{"formula": "monoclinic K2BiSbTe4", "sg": "C2/m, #12", "case": "(010) surface plane, 4.5 Å thick film", "xc": "PBEsol", "ionization energy [eV]": 4.27}
{"formula": "SnSi3", "sg": "P3m1", "case": "Al substituting for Sn, 1 in 9", "xc": "PBEsol", "substitution energy [eV]": -0.09}